First-principles data

| Crystal | Symmetry | Case | Functional | Result |
|---|---|---|---|---|
| zinc aluminate spinel | Fd$\bar{3}$m | uniaxial ε_[111] = -2.25%, ε$_{⊥}$ = 0 | r²SCAN+D3(BJ) | strain energy per atom 6.282 meV/atom; applied uniaxial stress (σ > 0 for tension) -9.687 GPa |
| B-Ta2O5 | C2/c | -0.5% biaxial strain in the (001) plane | DFT-PBEsol | strain energy per atom 0.514 meV/atom; average of the two in-plane principal stresses (tension taken as positive) -1.372 GPa |